Calculated properties

[rMS-RPBEl] SiBiTe3, Pb substituting for Bi in a sheet, 1 in 6 (remark: doubtful: it includes the strain energy of another functional's geometry): ΔE_sub = 0.30 eV
[vdW-DF3-opt1] Co2 Cu1 Ta1 (space group P4/mmm), Zr on the Ta site (ZrTa), sublattice concentration 1/8 (remark: doubtful: it includes the strain energy of another functional's geometry): ΔE_sub = -0.32 eV
[PET-OMAD-S (machine-learned potential)] Ba2Ca2PBiO (space group I4mm), K substituting for Ba (6-fold site), 1 in 10: ΔE_sub = 1.39 eV
[DFT (PBEsol)] Cd3 Pb4 Se1 Te6 (space group P-1), Ga on the Cd site (GaCd) (site 2 of 2), sublattice concentration 1/6: ΔE_sub = 0.38 eV
[hybrid DFT (HSE06)] vacancy-ordered double perovskite Cs2TeBr6 (space group Fm-3m), S on the Br site (SBr), sublattice concentration 1/24: ΔE_sub = 2.36 eV
[r2SCAN+rVV10+SOC] Hg1 S1 (space group P4_2/mnm), Au on the Hg site (AuHg), sublattice concentration 1/16: ΔE_sub = 1.39 eV
[rVV10] orpiment (As2S3), Te on the S site (TeS) (site 1 of 3), sublattice concentration 1/24 (remark: doubtful: the cell isn't fully relaxed): ΔE_sub = 0.52 eV
[r2SCAN+rVV10] Au1 Mg2 Sn1 (space group P4/mmm), Ni on the Au site (NiAu), sublattice concentration 1/8: ΔE_sub = 1.12 eV
[mBEEF] Mo6 Nb1 Ta1 (space group P4/mmm), Cr on the Nb site (CrNb), sublattice concentration 1/4 (remark: doubtful: it includes the strain energy of another functional's geometry): ΔE_sub = 1.02 eV
[TM] B2 PdIn, Ca on the Pd site (CaPd), sublattice concentration 1/16 (remark: doubtful: it includes the strain energy of another functional's geometry): ΔE_sub = 1.52 eV
[DFT (r2SCAN)] Ba1 Ca2 In2 Mg2 (space group R-3m), Pb on the In site (PbIn), sublattice concentration 1/8: ΔE_sub = -0.55 eV
[rVV10] Mo3 S7 Se1 Ti1 (space group Pm), Cl on the S site (ClS) (site 6 of 7), sublattice concentration 1/28: ΔE_sub = -0.91 eV
[DFT (PBEsol)] Ag2 Al1 S4 Tl1 (space group I-4), In on the Al site (InAl), sublattice concentration 1/4: ΔE_sub = 1.35 eV
[DFT (PBEsol)] Nb3B4 (space group C2/m), Ti substituting for Nb (7-fold site), 1 in 15: ΔE_sub = -0.55 eV
[DFT (PBEsol)] cubic BaSnO3 (space group Pm-3m), Ag on the Sn site (AgSn), sublattice concentration 1/7: ΔE_sub = 6.61 eV
[DFT (r2SCAN)] Nb2 Se6 Ti1, As on the Se site (AsSe) (next to 1 Nb and 2 Ti) in a sheet, sublattice concentration 1/18 (remark: doubtful): ΔE_sub = 1.28 eV
[mBEEF] Hf3Zr4CN6 (space group P1), B substituting for N (site 1 of 6), 1 in 12 (remark: doubtful: it includes the strain energy of another functional's geometry): ΔE_sub = 1.94 eV
[MACE-MPA-0 (machine-learned potential)] Al6 Co1 Cu3 Ni2 (space group Cmmm), Pt on the Ni site (PtNi), sublattice concentration 1/4: ΔE_sub = -0.55 eV
[DFT (PBEsol)] InGaPSb (space group P3m1), As substituting for Sb, 1 in 9: ΔE_sub = -0.33 eV
[r2SCAN+rVV10] Al7 As8 In1 (space group Pmm2), Zn on the In site (ZnIn), sublattice concentration 1/4: ΔE_sub = 0.75 eV
[DFT (r2SCAN)] Sb5 Ti11 (space group C2), Bi on the Sb site (BiSb) (site 1 of 2), sublattice concentration 1/10: ΔE_sub = 1.22 eV
[DFT (r2SCAN)] Sc7 Si2 Te2 (space group Imm2), Al on the Si site (AlSi), sublattice concentration 1/6: ΔE_sub = 1.15 eV
[DFT (PBEsol)] Ti2AlC MAX phase, Au on the Ti site (AuTi), sublattice concentration 1/16: ΔE_sub = 3.27 eV
[MS0] Ba2 Li1 O6 Ru1 (space group Fm-3m), Sr on the Ba site (SrBa), sublattice concentration 1/8 (remark: doubtful: it includes the strain energy of another functional's geometry): ΔE_sub = 0.22 eV